- Cu(111) (clean surface), dicobalt hexacarbonyl tert-butylacetylene adsorbed on a full inhibitor layer of aniline (bound by aniline → C6H6N* + ½ H2; 5.4 per nm²), supercell area of 1.48 nm²: r²SCAN+rVV10 shortest H···H distance between the molecule and an inhibitor 2.13 Å, elevation of the precursor's Co above the highest non-hydrogen atom of the undisturbed layer 3.9 Å, Bader charge of the adsorbate -0.02 e
- W(110) (clean surface), bis(diethylamino)silane adsorbed on a full inhibitor layer of butanethiol (bound by BuSH → C4H9S* + ½ H2; 6.1 per nm²), less one molecule per cell,, supercell area of 1.48 nm²: r²SCAN+rVV10 (remark: the reference layer relaxed to a lower form) shortest H···H distance between the molecule and an inhibitor 2.26 Å, elevation of the precursor's Si above the highest non-hydrogen atom of the undisturbed layer 1.7 Å, Bader charge of the adsorbate 0.01 e
- Ru(0001) (clean surface), bis(cyclopentadienyl)dimethylhafnium adsorbed on a full inhibitor layer of (dimethylamino)trimethylsilane (bound by SiMe3(NMe2) → SiC5H14N* + ½ H2; 1.9 per nm²), supercell area of 1.57 nm²: r²SCAN+rVV10 shortest H···H distance between the molecule and an inhibitor 2.20 Å, elevation of the precursor's Hf above the highest non-hydrogen atom of the undisturbed layer 2.7 Å, Bader charge of the adsorbate 0.00 e